| Crystal | Space group | Case | Functional | Remark | Result |
|---|---|---|---|---|---|
| a Ga vacancy near the interface of SiO2 on the polar faces of GaN | - | 1.2 Å into the GaN from interface 2, the N face, (000-1), of GaN against SiO2, at a site bonded to 4 N | TASK | one site in one model; includes a wider rearrangement of the stack; not converged with the cell's size; the same calculation in HSE06 missed its lab check | effective electron correlation energy, U_eff, of the defect in charge state +3 0.80 eV; effective electron correlation energy, U_eff, of the defect in charge state +2 0.48 eV; effective electron correlation energy, U_eff, of the defect in charge state +1 0.56 eV |
| Ru(MeCp)2 adsorbed on Ru(0001) precovered with 1.3 (MeCp) per nm² | - | 1.59 nm² cell | rev-vdW-DF2 | - | shortest interfacial C–Ru bond, adsorbate C to surface Ru 2.29 angstrom; shortest interfacial H–Ru bond, adsorbate H to surface Ru 1.91 angstrom; d_max(Ru-C) within the adsorbate 2.24 angstrom; largest C-C bond length inside the adsorbate 1.50 angstrom; r(C–H) within the adsorbate 1.17 angstrom |
| 4H-silicon carbide | No. 186 | Cd dopant on a C site (Cd_C), 4H polytype, 1×10²⁰ cm⁻³ neutral defects on hexagonal C sites, 2 unpaired electrons each, within the RTA at 300 K | r²SCAN + T-matrix and Boltzmann transport | this method missed its lab check; leaves out scattering by the defect's spin or reorientation | frequency at which the cumulative κ_L reaches 50% of its total 3.6 THz; MFP at the 50% point of the phonon thermal conductivity accumulation function 220 nm |
| (10-10) surface of α-quartz SiO2 bearing 7.6 vicinal silanols per nm² | - | band of the antisymmetric C-H stretch of CH3 bonded to Si (6 modes per cell) at the reacting site after the step O-H* + SiMe3(NMe2) → O-SiMe3* + HNMe2, 1.3 nm² surface cell | r²SCAN+rVV10 | not checked against measurements; the product may have lower forms | IR band intensity per simulation cell (electric field along the surface normal) 10 km/mol |
| reaction Ir(EtCp)(cod)* → Ir(EtCp)* + cod* on Ir(211) precovered with 1.1 (EtCp) per nm² | - | 1.82 nm² cell, cod: 1,5-cyclooctadiene | r²SCAN+rVV10//rev-vdW-DF2 | the same calculation in rev-vdW-DF2 missed its lab check on clean surfaces' barriers; the layer rearranges into a higher form than its reference, and a lower one may exist; close to its periodic image, so may depend on the cell's size; the search may have missed a lower arrangement of the layer; the clean surface was searched harder than the layer; only an estimate, as no saddle converged | ΔE_a,app (covered − clean), with gas-phase reference states 0.91 eV |
| (101)-oriented anatase TiO2 with a clean surface | - | reaction MoO2Cl2 → MoO2Cl* + Cl* (dissociative adsorption), 1.16 nm² supercell | ωB97M-V//r²SCAN+rVV10 | r2SCAN+rVV10 missed its lab check on barriers; a lower path may exist | surface reaction barrier from the adsorbed reactant, E_act 0.18 eV; overall energy barrier (largest rise from any state to a later one) 0.18 eV |
| amorphous In-Ga oxide (In:Ga = 1:5) | - | O atom (bonded to 3 Ga; 2.84 Å from the defect) at an O vacancy with one H 3.2 Å away (charge -1; as H on metal; the missing O was bonded to 3 Ga; the metals nearest to the vacant site are Ga at 1.6 Å, In at 1.8 Å, Ga at 2.1 Å, Ga at 3.1 Å and Ga at 3.4 Å) | LAK on r²SCAN geometries | such values missed their lab check; a learned potential made the glass; metals trap two of the electrons, and in HSE06 such forms are almost never as stable as charge +1 | ¹⁷O C_Q 6.39 MHz |
| interstitial H near the interface of pseudomorphic Al0.5Ga0.5N on GaN(0001) | - | 6.3 Å into the Al0.5Ga0.5N from interface 1, the Ga face, (0001), of GaN against Al0.5Ga0.5N, bonded to 1 Ga + 1 N at charge +1, bonded to 2 Al + 1 Ga at charge -1 | HISS | one site in one model; one charge is only metastable; the H stays a proton, with its electrons on the stack's own atoms; the same calculation in HSE06 missed its lab check | (+1/0) charge transition level above the VBM of GaN 4.17 eV |
| O_i near the a-Al2O3/bixbyite In2O3(001) interface | - | 0.0 Å into the amorphous Al2O3 from interface 2, bonded to 2 Al + 1 O at charge +2, bonded to 4 In at charge -2 | TASK | one site in one model; the glass itself may hold the carrier; not converged with the cell's size; the same calculation in HSE06 missed its lab check | E(+2/0) − E_V in bixbyite In2O3 0.59 eV |
| protonolysis reaction InF3 + CH3CH(CH3)OH → In(CH3CH(CH3)O)F2 + HF in the gas phase | - | - | collision-limit rate theory on ωB97M-V//ωB97X-D3(BJ) | this method missed its lab check on rates; no saddle was found, and the real rate may be far lower; the pair may be trapped as a complex | log10 P_rxn per collision (upper limit, 100 °C, high-P limit) -3.1; log10 P_rxn per collision (upper limit, 200 °C, high-P limit) -2.8; log10 P_rxn per collision (upper limit, 300 °C, high-P limit) -2.6; log10 P_rxn per collision (upper limit, 400 °C, high-P limit) -2.5 |
| single Al self-adatom on Al(111) under 1.5% biaxial compression | - | - | r²SCAN+rVV10 | this method missed its lab check on metal adatoms | adatom binding energy relative to the free atom (negative = bound) -2.732 eV |
| melt-quenched amorphous InGaZnO4 (quench rate 3 K/ps) | - | Ga atom (bonded to 4 O at 1.81 to 1.88 Å) (the highest in coupling of 3 such), undefected host, quenched structure no. 6 | r²SCAN with semicore states | such values missed their lab check; a learned potential made the glass | ⁷¹Ga NMR quadrupolar coupling parameter C_Q 18.0 MHz |
| zinc-blende indium arsenide | - | Au dopant on an In site (Au_In), uncharged, 2 unpaired e⁻ | HSE06 (partly with r²SCAN force constants) + T-matrix and Boltzmann transport | the same calculation in r2SCAN missed its lab check; leaves out scattering by the defect's spin or reorientation; from a small supercell, whose images affect the defect strongly | 300 K lattice thermal conductivity at a defect density of 1E17 cm-3 26.9 W m⁻¹ K⁻¹; lattice thermal conductivity at 300 K for a defect concentration of 1 × 10¹⁸ cm⁻³ 24.8 W m⁻¹ K⁻¹; 300 K lattice thermal conductivity at a defect density of 1E19 cm-3 17.9 W m⁻¹ K⁻¹; k_ph (300 K, defect conc. 1e20 cm⁻³) 9.06 W m⁻¹ K⁻¹; κ_lat(300 K) at a defect concentration of 1×10²¹ cm⁻³ 3.39 W m⁻¹ K⁻¹ |
| diamond cubic Si | Fd-3m | Ga on Si's site next to S on Si's site, charge 0, spin 1/2, about C3v symmetry, nucleus: S with 3 Si at 2.39 to 2.40 Å and 1 Ga at 2.59 Å, part of the defect, 2.39 Å from the atom with the most spin | r²SCAN on HSE06 geometries | probably depends on the cell's size | ³³S NQCC 13.2 MHz; ∫(ρ↑ − ρ↓) dV over the atom's Voronoi cell 0.041 electrons |
| reaction CH3C(CH)CH3* → CH3CCH3* + CH* on Mo/Si-terminated tetragonal MoSi2(110) | - | - | r²SCAN+rVV10//rev-vdW-DF2 | the same calculation in rev-vdW-DF2 missed its lab check; the barrier may be too low, as DFT didn't follow the whole path | energy barrier for the surface reaction from the adsorbed initial state 0.67 eV |
| platinum(111) with one-quarter monolayer of oxygen in fcc hollows (2×2) | - | etch step *Pt + *OH + HBr(g) → *Pt-Br + H2O(g) (HBr turning OH into H2O; once the site has reacted with 1 HBr), 1.07 nm² supercell | r²SCAN+rVV10 | not checked against measurements; no saddle was found; the barrier from the intact adsorbed state is unknown | activation barrier from the start of the path 0.00 eV |
| Si vacancy near the SiO2/4H-SiC(1-100) interface | - | 5.5 Å into the 4H-SiC from interface 1, at a site bonded to 4 C, Fermi level at the VBM of 4H-SiC, against Si | r2SCAN | one site in one model; not checked against measurements | formation energy of the -1 charge state 8.57 eV; formation energy of the -2 charge state 10.68 eV; formation energy of the -3 charge state 13.24 eV; formation energy of the -4 charge state 16.23 eV |
| a free-standing (-111) film of 6 cation layers cut from monoclinic (P21/c) Hf0.5Zr0.5O2 | - | Hf and Zr in alternate planes, bare, doped with 1 Zn for Hf and 1 O vacancy per 44 Å² cell, dopants in the outermost cation layer | r²SCAN+rVV10 | not checked against measurements | avg. effective CN of Zn 3.5; mean distance from Zn to its bonded neighbours 1.987 angstrom; average Bader charge of Zn 1.33 e; min. V_O–Zn spacing 2.40 angstrom; average change in bond vectors far from the dopants 0.01 angstrom |
| bixbyite In2O3 | Ia-3 | Te on O's site, net spin 1 μB at charge +3 and 0 μB at charge +2, in a metastable form at charge +2 | DD-r²SCAN | it has rearranged away from the named sites; one charge is never the lowest (negative U); such values missed their lab check | vertical transition energy for radiative electron capture, initial charge state +3 0.30 eV; Franck-Condon photoionization energy for electron release from charge +2 2.52 eV |
| subsurface F migration toward the (110) surface of W | - | adsorbed fluorine at 10.5 atoms per nm² (6 per cell), only the most loosely bound atom below the surface, moving from its most favorable site between 2.15 and 4.3 Å deep to the most favorable one at most 2.15 Å deep | r²SCAN+rVV10 on rescaled rev-vdW-DF2 geometries | not checked against measurements; the saddle leads to a state with another adatom moved; not the effective barrier, as the route passes a lower minimum that would trap the atom | transition-state energy relative to the initial state, excluding zero-point energy 0.81 eV |
| atomic O on the Si-terminated Mo3Si(110) surface | - | the most weakly bound atom of an adsorbed layer of 10.3 O atoms/nm² (7 per cell), with the others left on the surface, most stable site | rev-vdW-DF2 | - | height of O relative to the top atomic plane of the clean surface 0.89 angstrom; O–Si NN distance 1.70 angstrom; O–Mo NN distance 2.10 angstrom; d(O–O) to the nearest other atom of the adlayer 2.77 angstrom; Bader charge of the oxygen atom -1.27 e |
| amorphous In-Ga-O with In:Ga = 3:1 | - | In atom (bonded to 4 O; 2.97 Å from the defect) at an O vacancy (charge +2; the missing O was bonded to 2 In and 1 Ga; nearest metals Ga at 2.0 Å, In at 2.5 Å, In at 3.0 Å, In at 3.2 Å and Ga at 3.4 Å) | r2SCAN | such values missed their lab check, which had only other elements; a learned potential made the glass; includes a lasting rearrangement of the glass | QCC C_Q for In-115 -243 MHz; EFG tensor asymmetry 0.48 |
| a free-standing (001) film of 6 cation layers cut from polar orthorhombic (Pca21) ZrO2 | - | polar axis c, 1×2 cell, with 2 × (OH⁻ added on the positive face and H⁺ added on the negative face), doped with 1 Ba for Zr and 1 O vacancy per 53 Å² cell, dopants in the outermost cation layer at the polarization's positive face | r²SCAN on r²SCAN+rVV10 geometries | the same calculation in r2SCAN+rVV10 missed its lab check; includes a lasting rearrangement of the host | segregation energy of Ba from the film's middle, negative if favorable -2.184 eV per Ba |
| otherwise bare GaP(110) | - | reaction Al(CH3)2* → AlCH3* + CH3(g) (desorption of a radical) at a surface P atom, 1.25 nm² supercell | r²SCAN+rVV10 | not checked against measurements | desorption energy 2.59 eV |